Simulation summary

crystal, space group, theory, result
Ga2Al4P3Sb3, P-4m2, HSE06, calculated largest eigenvalue gap in the neighborhood of the Fermi level 1.094 eV; calculated occupied-unoccupied gap 1.094 eV
Fe4ZnGa, "C2/m, No. 12", BEEF-vdW, net magnetic moment μ 1.5 μ_B/atom